Experiment gives CdS (hexagonal, P63mc) at ambient pressure an electron mass of 0.21 m_e. We ran GGA-PBEsol on wurtzite CdS (P63mc) (at 4.5 GPa) and found that its electron band mass is 0.13 m0.

We ran GGA-PBEsol on tetragonal Br4 Cl2 Cs2 Sn1 (I4/mmm, No. 139) and found that its electron band mass is 0.40 m0.

When CaCN2 (R-3m) (+1.6% biaxial strain in the (0001) plane) is calculated with GLLB-SC, the electron band mass is 0.62 m0.

In the lab, SiC (α, P63mc) shows an electron mass of 0.6 m_e (averaged effective mass). When trigonal carborundum (P3m1, No. 156) is calculated with GGA-PBE, the electron band mass is 0.35 m0.

We ran AM05 on trigonal B1 Ga1 N1 P1 (P3m1, No. 156) ((0001) in-plane biaxial strain of +3.6%, no out-of-plane cell relaxation) (remark: doubtful: the gap is so narrow that the bands may be inverted) and found that its electron band mass is 0.22 m0.

When B1 caesium fluoride (3 GPa) is calculated with GGA-PBE (remark: doubtful), the electron band mass is 0.40 m0.

When rock salt magnesium monosulfide ((001) plane strained biaxially by -1%) is calculated with GGA-PBE, the electron band mass is 0.35 m0.

We ran PBE+D3(BJ) on trigonal Ga1 H1 Si1 Sr1 (P3m1, No. 156) ((0001) in-plane biaxial strain of +2%, no out-of-plane cell relaxation) (remark: doubtful: the gap is so narrow that the bands may be inverted) and found that its electron band mass is 0.26 m0.